Relaxed structures from a DFT study of Al on C's site at the 30° Shockley partial in C (Fd-3m)

They can include metastable forms and reference structures, such as a clean host or a free molecule. Learned potentials proposed many of the starting structures, and made any amorphous part.

The defect in the dipole's cell (AlC575, charge -1), relaxed in r2SCAN:
576
Lattice="13.4648 -12.3769 0.6472 12.7765 12.3769 -0.4994 0 0 10.0687" pbc="T T T"
C 7.862 4.344 -0.153
C 7.862 5.899 -0.168
C 10.814 3.85 -0.056
C 16.619 4.386 -0.077
C 12.258 5.908 -0.051
C 16.61 5.915 -0.087
C 9.333 6.425 -0.104
C 18.055 6.433 -0.129
C 9.347 7.981 -0.086
C 9.403 1.78 -0.024
C 13.773 1.801 0.01
C 10.848 2.308 -0.017
C 15.209 2.323 -0.014
C 15.179 3.862 -0.045
C 12.268 4.367 -0.044
C 13.712 6.422 -0.048
C 13.722 7.961 -0.032
C 10.827 8.485 -0.033
C 15.172 8.471 -0.042
C 10.888 10.031 0.028
C 15.197 10.01 -0.005
C 12.347 10.545 0.046
C 8.116 -0.294 0.133
C 12.395 -0.262 0.083
C 9.508 0.235 0.075
C 8.141 -1.855 0.205
C 18.379 -4.364 0.306
C 6.736 -3.942 0.311
C 6.735 -2.456 0.302
C 5.281 -4.429 0.374
C 19.853 -3.835 0.374
C 19.833 -2.242 0.368
C 3.854 -1.86 0.469
C 21.392 -1.762 0.612
C 3.886 -0.283 0.561
C 2.506 0.25 0.626
C 2.629 1.814 0.743
C 25.886 -0.262 0.77
C 24.469 0.27 0.806
C 4.13 2.315 0.805
C 21.512 -0.211 0.871
C 4.161 3.861 0.864
C 21.669 2.394 0.994
C 21.682 3.915 1.009
C 5.644 4.355 0.978
C 7.123 6.44 1.046
C 20.23 1.908 1.113
C 8.609 3.835 1.142
C 18.787 4.415 1.109
C 18.782 5.933 1.106
C 6.026 -0.438 1.202
C 7.183 1.741 1.155
C 15.945 1.816 1.247
C 8.64 2.29 1.189
C 17.371 2.352 1.202
C 13.003 3.854 1.224
C 17.348 3.885 1.171
C 10.072 4.362 1.181
C 14.448 4.372 1.214
C 10.065 5.911 1.172
C 14.438 5.909 1.205
C 11.529 6.423 1.203
C 15.885 6.424 1.185
C 11.543 7.967 1.223
C 15.891 7.955 1.195
C 13.006 8.479 1.239
C 14.571 -0.254 1.331
C 18.889 -0.199 1.314
C 11.656 0.251 1.332
C 16.003 0.271 1.302
C 11.592 1.794 1.266
C 13.035 2.314 1.257
C 13.047 10.023 1.285
C 14.5 10.537 1.284
C 11.753 -10.539 1.388
C 13.208 -10.026 1.388
C 13.24 -8.484 1.43
C 14.702 -7.974 1.447
C 13.231 -3.859 1.44
C 13.191 -2.317 1.408
C 10.285 -1.817 1.416
C 14.629 -1.8 1.399
C 10.226 -0.274 1.359
C 7.347 0.2 1.351
C 10.351 -7.957 1.471
C 10.353 -6.426 1.48
C 14.712 -6.43 1.465
C 11.8 -5.913 1.46
C 16.175 -5.92 1.495
C 11.786 -4.375 1.45
C 16.165 -4.371 1.484
C 8.886 -3.882 1.495
C 17.628 -3.85 1.524
C 8.86 -2.346 1.463
C 17.59 -2.3 1.477
C 19.06 -1.754 1.524
C 20.214 0.436 1.462
C 19.118 -6.455 1.62
C 7.456 -5.935 1.559
C 7.45 -4.416 1.555
C 6.01 -1.91 1.55
C 20.595 -4.365 1.684
C 4.559 -3.916 1.657
C 4.575 -2.393 1.673
C 22.08 -3.868 1.803
C 4.739 0.212 1.795
C 22.115 -2.318 1.866
C 23.623 -1.819 1.93
C 1.787 -0.271 1.867
C 0.369 0.26 1.904
C 23.743 -0.253 2.045
C 22.359 0.28 2.106
C 4.865 1.763 2.059
C 22.39 1.858 2.198
C 6.386 2.244 2.304
C 6.385 3.82 2.287
C 20.959 4.427 2.291
C 7.857 5.916 2.342
C 19.503 2.454 2.36
C 19.502 3.94 2.353
C 7.86 4.35 2.357
C 16.62 4.389 2.439
C 16.611 5.918 2.43
C 9.329 6.431 2.411
C 18.057 6.433 2.388
C 9.34 7.986 2.432
C 18.118 0.294 2.526
C 9.394 1.777 2.496
C 13.775 1.802 2.526
C 18.092 1.857 2.456
C 10.845 2.306 2.501
C 15.21 2.324 2.502
C 10.812 3.849 2.461
C 15.18 3.863 2.471
C 12.267 4.366 2.473
C 12.258 5.908 2.465
C 13.713 6.422 2.469
C 13.725 7.962 2.485
C 10.817 8.488 2.482
C 15.178 8.474 2.474
C 10.857 10.033 2.535
C 15.212 10.015 2.51
C 13.915 -10.55 2.633
C 12.4 -0.261 2.599
C 16.724 -0.239 2.584
C 9.468 0.237 2.606
C 13.832 0.259 2.578
C 12.332 10.546 2.558
C 11.049 -10.012 2.673
C 15.387 -10.036 2.656
C 11.07 -8.474 2.709
C 15.424 -8.493 2.706
C 12.521 -7.965 2.699
C 12.527 -6.426 2.714
C 13.981 -5.915 2.717
C 9.616 -4.387 2.741
C 13.967 -4.373 2.708
C 11.054 -3.865 2.709
C 15.42 -3.858 2.719
C 11.021 -2.326 2.676
C 15.379 -2.314 2.678
C 8.119 -1.837 2.727
C 12.452 -1.805 2.652
C 16.827 -1.788 2.684
C 8.024 -0.303 2.661
C 16.899 -7.99 2.755
C 8.183 -6.435 2.794
C 16.91 -6.437 2.773
C 9.627 -5.917 2.751
C 18.382 -5.926 2.84
C 18.378 -4.362 2.822
C 6.717 -3.899 2.833
C 6.702 -2.355 2.824
C 5.278 -4.42 2.892
C 19.856 -3.833 2.891
C 19.853 -2.261 2.861
C 3.889 -1.86 2.984
C 21.399 -1.778 3.115
C 3.992 -0.303 3.066
C 2.554 0.245 3.125
C 20.268 0.433 3.171
C 25.871 -0.262 3.294
C 21.582 -0.222 3.323
C 24.45 0.269 3.331
C 2.641 1.81 3.254
C 4.135 2.308 3.317
C 4.164 3.858 3.377
C 20.255 1.904 3.537
C 21.677 2.398 3.491
C 21.686 3.917 3.52
C 5.645 4.354 3.493
C 18.786 4.416 3.635
C 18.782 5.933 3.63
C 7.121 6.441 3.562
C 7.161 1.734 3.681
C 8.633 2.283 3.705
C 17.369 2.355 3.716
C 8.606 3.831 3.655
C 13.003 3.854 3.741
C 17.347 3.886 3.688
C 10.07 4.36 3.696
C 14.448 4.372 3.731
C 10.064 5.91 3.687
C 14.438 5.908 3.722
C 11.529 6.423 3.718
C 15.884 6.423 3.703
C 11.542 7.967 3.737
C 15.889 7.953 3.714
C 18.961 -0.196 3.752
C 11.659 0.251 3.841
C 15.993 0.271 3.824
C 11.594 1.795 3.781
C 15.942 1.817 3.765
C 13.035 2.314 3.773
C 13.006 8.479 3.753
C 13.047 10.023 3.793
C 14.502 10.537 3.793
C 11.747 -10.54 3.907
C 13.205 -10.026 3.907
C 13.238 -8.484 3.948
C 13.19 -2.318 3.92
C 10.287 -1.816 3.928
C 14.626 -1.8 3.91
C 10.233 -0.272 3.867
C 14.566 -0.254 3.851
C 7.27 0.199 3.936
C 10.352 -7.956 3.986
C 14.701 -7.974 3.964
C 10.354 -6.425 3.997
C 14.711 -6.43 3.982
C 11.8 -5.912 3.977
C 16.175 -5.919 4.012
C 11.786 -4.375 3.967
C 16.165 -4.369 4
C 8.886 -3.883 4.006
C 13.23 -3.859 3.956
C 17.629 -3.846 4.037
C 8.862 -2.346 3.975
C 17.593 -2.292 3.981
C 19.076 -1.742 3.989
C 19.117 -6.455 4.135
C 7.456 -5.935 4.069
C 7.451 -4.417 4.062
C 20.59 -4.363 4.207
C 4.554 -3.92 4.18
C 4.565 -2.401 4.209
C 5.984 -1.907 4.161
C 22.074 -3.865 4.328
C 22.106 -2.313 4.391
C 1.798 -0.272 4.371
C 4.659 0.218 4.378
C 0.378 0.259 4.408
C 23.608 -1.815 4.45
C 5.971 -0.435 4.525
C 23.694 -0.249 4.578
C 22.252 0.299 4.636
C 4.843 1.772 4.588
C 22.355 1.857 4.716
C 6.378 2.255 4.823
C 6.382 3.82 4.803
C 20.961 4.418 4.807
C 19.535 2.354 4.872
C 19.521 3.897 4.865
C 7.862 4.343 4.869
C 7.863 5.895 4.85
C 16.61 5.915 4.948
C 9.331 6.425 4.926
C 18.055 6.433 4.905
C 9.344 7.982 4.95
C 18.192 0.334 5.014
C 9.403 1.78 5.01
C 13.773 1.802 5.043
C 18.107 1.85 4.956
C 10.848 2.308 5.017
C 15.208 2.324 5.019
C 10.814 3.85 4.978
C 15.179 3.862 4.989
C 12.267 4.367 4.99
C 16.619 4.386 4.956
C 12.258 5.909 4.982
C 13.712 6.422 4.986
C 13.722 7.961 5.001
C 10.824 8.486 4.995
C 15.172 8.471 4.992
C 10.878 10.032 5.041
C 15.197 10.01 5.028
C 13.918 -10.55 5.145
C 12.395 -0.261 5.117
C 16.752 -0.234 5.08
C 9.508 0.235 5.11
C 13.826 0.258 5.096
C 12.343 10.545 5.065
C 11.036 -10.018 5.191
C 15.389 -10.038 5.17
C 11.065 -8.477 5.226
C 15.425 -8.494 5.221
C 12.518 -7.968 5.217
C 12.526 -6.427 5.231
C 13.98 -5.915 5.234
C 13.968 -4.373 5.224
C 11.053 -3.865 5.226
C 15.419 -3.856 5.234
C 11.02 -2.325 5.194
C 15.369 -2.31 5.182
C 8.142 -1.855 5.24
C 12.453 -1.805 5.169
C 16.803 -1.787 5.182
C 8.116 -0.294 5.167
C 16.898 -7.993 5.27
C 8.181 -6.435 5.311
C 16.909 -6.439 5.289
C 9.626 -5.918 5.269
C 9.614 -4.386 5.259
C 18.374 -4.362 5.339
C 6.736 -3.942 5.346
C 6.735 -2.456 5.337
C 19.81 -2.231 5.348
C 18.38 -5.93 5.356
C 5.281 -4.429 5.408
C 19.842 -3.833 5.41
C 3.853 -1.861 5.503
C 21.38 -1.76 5.65
C 3.886 -0.283 5.595
C 2.505 0.249 5.659
C 25.884 -0.263 5.798
C 24.466 0.27 5.835
C 2.628 1.813 5.777
C 4.128 2.313 5.838
C 21.505 -0.213 5.909
C 4.159 3.857 5.897
C 21.667 2.394 6.026
C 21.681 3.915 6.041
C 5.642 4.35 6.01
C 20.23 1.906 6.148
C 18.787 4.413 6.143
C 18.782 5.932 6.14
C 7.135 6.411 6.059
C 6.026 -0.438 6.236
C 7.183 1.742 6.189
C 8.64 2.291 6.221
C 17.372 2.348 6.232
C 8.609 3.836 6.173
C 17.349 3.882 6.203
C 10.072 4.362 6.214
C 14.449 4.372 6.248
C 10.065 5.91 6.205
C 14.438 5.909 6.24
C 11.529 6.424 6.236
C 15.885 6.423 6.22
C 15.89 7.955 6.23
C 18.852 -0.165 6.294
C 16.002 0.272 6.334
C 11.593 1.794 6.3
C 15.945 1.815 6.279
C 13.035 2.314 6.291
C 13.003 3.854 6.258
C 11.543 7.968 6.255
C 13.006 8.479 6.271
C 13.044 10.023 6.314
C 14.497 10.537 6.315
C 11.752 -10.539 6.419
C 13.207 -10.027 6.421
C 13.196 -2.317 6.439
C 14.635 -1.798 6.428
C 18.92 -1.655 6.379
C 10.226 -0.273 6.394
C 14.572 -0.254 6.363
C 7.347 0.201 6.385
C 11.656 0.251 6.366
C 13.239 -8.484 6.464
C 10.35 -7.957 6.504
C 14.701 -7.976 6.48
C 10.353 -6.426 6.514
C 14.711 -6.431 6.498
C 11.8 -5.912 6.494
C 16.174 -5.922 6.529
C 11.787 -4.375 6.484
C 16.166 -4.37 6.517
C 8.886 -3.882 6.53
C 13.233 -3.859 6.474
C 8.86 -2.346 6.498
C 17.552 -2.278 6.466
C 10.286 -1.816 6.451
C 20.205 0.43 6.49
C 7.456 -5.935 6.593
C 7.45 -4.416 6.59
C 17.627 -3.847 6.553
C 6.01 -1.91 6.585
C 19.115 -6.466 6.65
C 20.601 -4.424 6.722
C 4.558 -3.916 6.692
C 4.574 -2.394 6.707
C 22.09 -3.876 6.847
C 4.738 0.212 6.829
C 22.168 -2.308 6.916
C 23.648 -1.821 6.944
C 1.786 -0.272 6.899
C 0.368 0.258 6.936
C 23.75 -0.249 7.073
C 22.371 0.302 7.137
C 4.864 1.762 7.094
C 22.395 1.866 7.226
C 6.386 2.244 7.338
C 6.385 3.818 7.321
C 20.958 4.426 7.325
C 19.503 2.45 7.396
C 19.502 3.937 7.387
C 7.862 4.346 7.393
C 7.863 5.904 7.378
C 9.333 6.425 7.447
C 18.057 6.432 7.423
C 9.394 1.778 7.531
C 18.091 1.854 7.493
C 10.845 2.306 7.535
C 15.212 2.323 7.537
C 10.812 3.849 7.496
C 15.181 3.862 7.506
C 12.267 4.367 7.508
C 16.622 4.385 7.474
C 12.258 5.909 7.5
C 16.611 5.915 7.465
C 13.713 6.422 7.503
C 9.348 7.981 7.47
C 13.724 7.963 7.518
C 10.825 8.487 7.517
C 15.177 8.474 7.508
C 15.209 10.015 7.544
C 12.403 -0.261 7.633
C 16.722 -0.236 7.618
C 9.468 0.238 7.64
C 13.834 0.258 7.613
C 18.113 0.3 7.558
C 13.776 1.801 7.561
C 10.872 10.032 7.571
C 12.336 10.545 7.592
C 13.913 -10.552 7.666
C 11.052 -10.009 7.706
C 15.384 -10.039 7.69
C 11.072 -8.472 7.743
C 15.421 -8.498 7.74
C 12.521 -7.964 7.733
C 12.528 -6.425 7.748
C 13.97 -4.372 7.742
C 11.056 -3.865 7.743
C 11.024 -2.325 7.711
C 15.383 -2.311 7.714
C 12.457 -1.805 7.687
C 16.823 -1.78 7.715
C 8.024 -0.303 7.695
C 16.892 -7.999 7.789
C 16.902 -6.455 7.807
C 8.183 -6.436 7.828
C 9.628 -5.917 7.786
C 13.982 -5.914 7.752
C 9.617 -4.387 7.776
C 15.424 -3.856 7.754
Al 19.924 -2.225 7.81
C 8.119 -1.836 7.761
C 18.36 -5.953 7.872
C 5.278 -4.42 7.926
C 18.378 -4.407 7.863
C 19.861 -4.038 7.942
C 6.717 -3.899 7.867
C 6.702 -2.355 7.858
C 3.888 -1.86 8.018
C 3.991 -0.303 8.1
C 21.624 -1.701 8.223
C 2.552 0.244 8.159
C 20.278 0.42 8.216
C 25.874 -0.262 8.328
C 2.64 1.808 8.289
C 21.64 -0.189 8.37
C 24.456 0.269 8.366
C 4.134 2.306 8.352
C 4.162 3.854 8.413
C 21.679 2.399 8.527
C 5.644 4.349 8.53
C 20.255 1.899 8.572
C 21.686 3.917 8.554
C 7.135 6.416 8.617
C 7.161 1.734 8.717
C 8.633 2.285 8.742
C 8.606 3.833 8.694
C 17.348 3.882 8.726
C 10.071 4.36 8.732
C 18.787 4.414 8.67
C 10.065 5.909 8.723
C 18.782 5.932 8.664
C 15.884 6.423 8.737
C 15.889 7.953 8.748
C 18.945 -0.198 8.821
C 11.594 1.795 8.815
C 15.944 1.814 8.803
C 13.036 2.314 8.808
C 17.371 2.348 8.758
C 13.003 3.854 8.775
C 14.449 4.371 8.765
C 14.438 5.908 8.757
C 11.53 6.423 8.754
C 11.545 7.967 8.774
C 13.007 8.479 8.789
C 13.047 10.022 8.832
C 14.501 10.537 8.83
C 11.748 -10.539 8.942
C 13.205 -10.026 8.942
C 10.233 -0.272 8.901
C 14.57 -0.254 8.889
C 11.66 0.251 8.875
C 15.997 0.27 8.864
C 13.239 -8.484 8.983
C 10.353 -7.955 9.021
C 14.7 -7.975 8.999
C 10.355 -6.425 9.031
C 14.711 -6.431 9.017
C 11.801 -5.912 9.011
C 16.174 -5.922 9.047
C 11.788 -4.375 9.002
C 16.168 -4.371 9.037
C 8.887 -3.883 9.041
C 13.232 -3.859 8.991
C 8.862 -2.346 9.009
C 13.195 -2.317 8.958
C 10.288 -1.816 8.962
C 14.634 -1.799 8.951
C 7.27 0.199 8.97
C 7.456 -5.936 9.103
C 7.451 -4.417 9.097
C 17.633 -3.853 9.077
C 17.582 -2.287 9.051
C 19.117 -6.466 9.174
C 20.598 -4.41 9.246
C 4.554 -3.92 9.214
C 4.564 -2.401 9.243
C 5.984 -1.907 9.195
C 18.967 -1.694 9.199
C 22.089 -3.868 9.362
C 1.798 -0.272 9.406
C 4.659 0.218 9.413
C 0.379 0.258 9.444
C 22.181 -2.3 9.451
C 23.649 -1.82 9.518
C 5.97 -0.435 9.559
C 23.71 -0.246 9.622
C 4.843 1.772 9.623
C 22.275 0.321 9.676
C 22.364 1.866 9.756
C 6.382 3.82 9.841
C 20.961 4.418 9.842
C 6.378 2.255 9.86
C 19.535 2.353 9.91
C 19.522 3.896 9.9
C 18.109 1.847 10.012
C 16.758 -0.239 10.127
C 13.827 0.258 10.131
C 18.202 0.323 10.076
C 13.918 -10.55 10.181
C 11.04 -10.013 10.228
C 15.389 -10.038 10.205
C 11.02 -2.325 10.228
C 15.372 -2.311 10.239
C 12.454 -1.805 10.205
C 16.807 -1.79 10.243
C 11.068 -8.475 10.261
C 15.425 -8.494 10.256
C 12.519 -7.966 10.251
C 16.899 -7.993 10.305
C 8.181 -6.435 10.345
C 12.527 -6.426 10.266
C 16.91 -6.44 10.324
C 9.626 -5.918 10.303
C 13.98 -5.915 10.269
C 9.614 -4.386 10.293
C 13.969 -4.373 10.26
C 11.054 -3.865 10.26
C 15.421 -3.857 10.272
C 18.382 -5.93 10.392
